Computed values

Crystal  Case  Theory  Remark  Kinetic energy of the departing fragment along the normal (at 172.72 fs) [eV]  Kinetic energy of the departing fragment along the normal (at 271.72 fs) [eV]  Kinetic energy of the departing fragment along the normal (at 316.24 fs) [eV]  Kinetic energy of the departing fragment along the normal (at 365.6 fs) [eV]
originally bare monoclinic HfO₂(-111) on which O has been replaced by 2 Br at 3.1 per nm²  recoil ejection of Hf from the surface, kick along the outward normal to the Hf atom, which has 5 Hf-O and 2 Hf-Br bonds to the surface and lies 2.43 Å below the highest atom, 1.31 nm² cell at 0 K, one trajectory after a recoil of 18.24 eV, the departing fragment being the kicked atoms with any ligands that hung on them, less any that have broken away  r2SCAN molecular dynamics  may be off, as the trajectory didn't conserve energy well  0.39  0.72  1.39  0.82